GGA-PBEsol run on LaFe2Si [C2/m] (remark: doubtful: it relaxed to a cell whose proportions differ from the given one's by over 8%) finished: electronic density of states near the Fermi level (within about 0.4 eV) = 0.831 states/eV per atom, spin polarization around the Fermi energy = -6.14 %, largest atomic spin magnetic moment = 1.345 Bohr magnetons
LDA run on Al₂Ni₂VTa [P4̄m2, tetragonal] finished: second-order elastic constant C44 = 80.05 GPa, Hill-averaged Poisson ratio = 0.288, aggregate compressional wave velocity VP = 6.091 km/s, aggregate shear-wave velocity VS = 3.325 km/s, Debye characteristic temperature from elastic data = 453.4 K
GGA-PBEsol run on BiAlS3 [P21/m] finished: enthalpy of formation = -0.73 eV/atom
GGA-PBEsol run on ordered LuTa₀.₅Nb₀.₅O₄ [I4̄, tetragonal] finished: mean clamped-ion dielectric constant = 4.921, direction-averaged n(0) = 2.218, optical anisotropy Δn (ne − no) = -0.068
WC run on Au₃ScY₂O₆ [C2/m, monoclinic] (remark: doubtful: it includes the strain energy of another functional's geometry) finished: enthalpy of formation = -2.25 eV/atom
r2SCANh run on NaCaCdInBr6 [R3] finished: calculated electronic band gap = 3.36 eV
r²SCAN run on Ge₅C [Imm2, orthorhombic] finished: average volume per atom = 18.7 Å³ per atom
GGA-PBEsol run on ordered In₀.₂Ga₀.₂Al₀.₆N [R3m, rhombohedral], +3% (0001) biaxial strain (remark: without LO-TO splitting) finished: highest Γ-point phonon frequency = 804 cm-1
SevenNet-0 (machine-learned potential) run on BiAsOS₂ [Ima2, orthorhombic] finished: softest optical mode frequency at q = 0 (negative if unstable) = -184.8 cm-1
r²SCAN run on Pt₂PdAs₂ [R3̄m, rhombohedral] finished: softest optical mode frequency at q = 0 (negative if unstable) = 38.25 cm-1
HSE06 run on Pd₅Mg [Cmmm, orthorhombic], at a pressure of 1.5 GPa finished: average volume per atom = 15.0 Å³ per atom
r²SCAN run on InB₃N₄ [P4̄3m, cubic] finished: hole effective mass mh* harmonically averaged over directions = 0.908 mₑ
HSE06 run on YLu3Sb2Te2 [Cm] finished: calculated electronic band gap = 0.00 eV
HSE06 run on Ba2MgCdAu4Zn4 [C2/m], on the lattice of Ba2MgInAu4Zn4 finished: calculated electronic band gap = 0.00 eV
MS0 run on Cu₂AgAsTe₄ [I4̄2m, tetragonal] (remark: doubtful: it includes the strain energy of another functional's geometry) finished: enthalpy of formation = -0.04 eV/atom
r²SCAN run on BaSrS2O6 [R-3] (remark: without LO-TO splitting) finished: highest Γ-point phonon frequency = 964 cm-1